First-principles data

formula; space group; system; lab value; theory; result
rock-salt SnTe; Fm-3m; -; a = 6.314 Å (NaCl type); DFT (PBE); unit cell dimension a 6.396 angstrom
SnPtS2Se2; P3m1; substitutional Sb on the S site (SbS) (site 2 of 2), 1 in 8; -; PBE+D3(BJ); "unit cell dimension a 3.754 angstrom; cell parameter along the c axis 10.74 angstrom; mean dopant–neighbour distance over the 3 closest atoms 2.864 angstrom; volumetric strain based on volume per atom -0.541 %"